{"compound": "Sr₂Pb₂SiGe", "space_group": "Pmn2₁, No. 31", "method": "MACE-MPA-0 (machine-learned potential)", "vt (polycrystal) [km s⁻¹]": 1.310, "Debye temperature from elastic wave velocities [K]": 142.5}
{"compound": "IrCo₄Pt", "space_group": "P3̄m1, No. 164", "method": "DFT (PBEsol)", "vt (polycrystal) [km s⁻¹]": 3.057, "Debye temperature from elastic wave velocities [K]": 441.4}